First-principles data

MoSeTe, nanosheet, +2.4% biaxial strain in its plane by GGA-PBEsol (remark: doubtful) -> ionization energy 5.6 eV
WSeTe, nanosheet by HSE (remark: doubtful) -> ionization energy 5.7 eV
CrWO6, nanosheet, +1% biaxial strain in its plane by GGA-PBEsol (remark: doubtful) -> ionization energy 9.0 eV
CrSiTe3, sheet by RPBE -> ionization energy 4.9 eV
MgCl2 (magnesium chloride), nanosheet by WC -> ionization energy 8.2 eV
ordered Ge0.5Sn0.5SSe, nanosheet by GGA-PBE -> ionization energy 6.1 eV
ordered BiSbSe0.5STe1.5, nanosheet by r²SCAN -> ionization energy 5.6 eV
HfS3 (hafnium trisulfide), nanosheet by r²SCAN -> ionization energy 6.2 eV
In2GaAl3S9, sheet by GGA-PBEsol (remark: doubtful) -> ionization energy 7.1 eV
SnPbAs2, nanosheet by rSCAN (remark: doubtful) -> ionization energy 4.5 eV
As (arsenic), nanosheet, +1% biaxial strain in its plane by PBE+D3 -> ionization energy 4.1 eV
ordered In0.75Ga0.25Te, nanosheet by GGA-PBE -> ionization energy 5.4 eV
BiSb3Se6, nanosheet, +1.5% biaxial strain in its plane by revPBE -> ionization energy 5.4 eV
TiHf2S3Se3, nanosheet, +2% biaxial strain in its plane by HSE (remark: doubtful) -> ionization energy 6.3 eV
ordered W0.5Mo0.5Te2, nanosheet, +1.6% biaxial strain in its plane by GGA-PBE -> ionization energy 4.9 eV
Sn2HfSSe5, nanosheet, -1.5% biaxial strain in its plane by GGA-PBEsol -> ionization energy 5.7 eV
GeBiSbTe4, nanosheet, -1.5% uniaxial strain along a shortest lattice vector by HSE06@PBE (remark: doubtful) -> ionization energy 4.6 eV
As2Se3 (arsenic triselenide), nanosheet by HSE06@PBE (remark: doubtful: the step to a band edge, which was taken from another method's bands, may not hold here) -> ionization energy 5.5 eV
PtSnSe4, nanosheet, on the lattice of SnPtS4 by GGA-PBE -> ionization energy 5.1 eV
SnZnCl6, nanosheet by HSE06@PBE -> ionization energy 9.0 eV
SiF4 (silicon tetrafluoride), nanosheet by DFT-LDA -> ionization energy 11.0 eV
FeGaO2Cl2, sheet by PBE+U (remark: doubtful) -> ionization energy 7.5 eV
SnO (tin monoxide), nanosheet by r²SCAN -> ionization energy 5.8 eV
ordered Hf0.75Ti0.25Se2, nanosheet by GGA-PBEsol -> ionization energy 5.3 eV
GeSc2Te4, nanosheet by r²SCAN (remark: doubtful: this method may have relaxed the cell to another structure than the given one) -> ionization energy 4.9 eV
CaBr2, sheet, on the lattice of PbBr2 by GGA-PBE -> ionization energy 7.4 eV
CdBr2 (cadmium bromide), nanosheet by rSCAN -> ionization energy 7.7 eV
HfZrSiGeTe8, sheet, -1% uniaxial strain along a shortest lattice vector by revPBE (remark: doubtful) -> ionization energy 4.6 eV
GeSe, sheet, +1% biaxial strain in its plane by HSE (remark: doubtful) -> ionization energy 6.0 eV
CdI2 (cadmium iodide), nanosheet by HSE -> ionization energy 7.1 eV
Sn3Se5S, sheet, +1% biaxial strain in its plane by r2SCAN+rVV10 (remark: doubtful) -> ionization energy 6.4 eV
H3OF, sheet by HSE -> ionization energy 10.4 eV